Within r2SCAN meta-GGA, neutral lanthanum on the rhodium site in La4Rh [I41/amd] (30-atom cell) is found to have an average outward displacement of the defect's nearest neighbors of 0.209 angstrom and a displacement d_max of the most displaced host atom of 0.238 angstrom. Within DFT (PBEsol), SrBF5 [Amm2] is found to have a volume of 12.3 Å3/atom. Within optPBE-vdW, TiNb2Sb [P42/mmc] is found to have an average DOS within approximately ±0.4 eV of the Fermi level of 1.105 states/eV per atom. a LaIrIn4(001) slab [Pmma] (7.4 Å film) was studied in DFT (PBEsol), where its WF equals 3.52 eV. A neutral P interstitial in NaInP [C2/m] (36-atom cell) was studied in DFT (PBEsol), where its computed largest gap near EF equals 0.285 eV and its computed E_LUMO − E_HOMO equals 0.000 eV. Within r2SCAN meta-GGA, Mg4IrRh3 [R-3m] is found to have a cell length a of 4.371 angstrom, a lattice constant c of 21.41 angstrom, a crystal density of 8.411 g/cm3, a mean NN distance of 2.674 angstrom and a minimum nearest-neighbour distance of 2.672 angstrom. VCrIr6 [P-6m2] was studied in DFT (PBEsol), where its average DOS within approximately ±0.4 eV of the Fermi level equals 0.637 states/eV per atom. Neutral molybdenum on the sodium site (site 2 of 2) in NaMoO2 [P-1] (32-atom cell, from the pure elements) was studied in DFT (PBEsol), where its formation energy equals 6.77 eV. Within DFT-LDA, a BeHgZnTe3(010) slab [Imm2] (4.3 Å film) is found to have a CBM depth below vacuum of 3.41 eV. Within r2SCAN meta-GGA, Ir3Rh5Sn4 [Pm] is found to have a crystal density of 13.69 g/cm3, a mean NN distance of 2.669 angstrom, a cell length a of 5.595 angstrom, a length of lattice vector b of 4.179 angstrom, a lattice constant c of 8.126 angstrom and a lattice angle β of the conventional cell of 90.22 degrees. a TaRh2Al(110) slab [P4/mmm] (10.2 Å film) was studied in HSE06 hybrid DFT, where its average DOS within approximately ±0.2 eV of the Fermi level equals 0.473 states/eV per atom. A ruthenium atom occupying a lead lattice site in rocksalt lead selenide [Fm-3m] (1 in 16) was studied in r2SCAN+rVV10 (remark: doubtful: it includes the strain energy of another functional's geometry), where its ΔE_sub equals 3.13 eV. Within BEEF-vdW, a MgMnZn6(010) slab [Amm2] (12.4 Å film) (remark: doubtful: it includes the strain energy of another functional's geometry) is found to have a surface energy per unit area of 0.82 J m⁻². Within r2SCAN meta-GGA, a neutral vacant bromine site in a sheet of LuH2Br (32-atom cell) is found to have a computed largest gap near EF of 0.729 eV and a computed E_LUMO − E_HOMO of 0.729 eV. A germanium atom occupying a cadmium lattice site in Sr2PbO4-type cadmium stannate (1 in 8) was studied in HSE06 hybrid DFT, where its computed largest gap near EF equals 1.348 eV and its computed E_LUMO − E_HOMO equals 1.348 eV. Within HSE06 hybrid DFT, a neutral vacant tantalum site (15-fold site) in Ta4IrC2 [P21/m] (28-atom cell, from the pure elements) (remark: doubtful: it includes the strain energy of another functional's geometry) is found to have a formation energy of 4.21 eV. Within PET-MAD-S 1.6+D3(BJ) (machine-learned potential), a sheet of Hf2PtSe4Te2 [Cm] (2 layers) is found to have a cleavage energy Ecl of 0.40 J m⁻². A neutral silicon vacancy in Si (silicon) [Ia-3] (32-atom cell, from the pure elements) was studied in r2SCAN meta-GGA (remark: doubtful: it includes the strain energy of another functional's geometry), where its formation energy equals 2.25 eV. Experiment gives Si (Fd-3m) a vacancy formation energy of 4 eV (single crystal, approximate value, deduced from VH4 complex concentration, quenching of hydrogen-doped samples). The neutral carbon interstitial in Au5Ag [P4/mmm] (24-atom cell) was studied in DFT (PBEsol), where its average DOS within approximately ±0.4 eV of the Fermi level equals 0.317 states/eV per atom. A lithium atom occupying a palladium lattice site in ErPdCu4 [F-43m] (1 in 4) was studied in r2SCAN meta-GGA (remark: doubtful: it includes the strain energy of another functional's geometry), where its ΔE_sub equals -3.27 eV. Within DFT (PBEsol), a chromium atom occupying a vanadium lattice site (9-fold site) in V3Al [P4/mmm] (1 in 24) is found to have an average DOS within approximately ±0.4 eV of the Fermi level of 0.892 states/eV per atom. A neutral vacant magnesium site in CaMg2Zn9 [C2/m] (36-atom cell, from the pure elements) was studied in r2SCAN meta-GGA, where its formation energy equals 1.35 eV. Within HSE06 hybrid DFT, a Hf2N2Se(100) slab [Immm] (3.6 Å film) is found to have a computed bandgap energy of 2.33 eV. A nitrogen atom occupying a sulfur lattice site (next to 2 Mo and 1 W) in a sheet of ordered W0.5Mo0.5SSe (1 in 12) was studied in HSE12s (remark: doubtful), where its CBM depth below vacuum equals 4.81 eV.